ordered Sc0.5In0.5N (R3m, #160), -1% equibiaxial strain in (0001)
functional: HSE06 hybrid DFT
theoretical lowest direct bandgap: 2.324 eV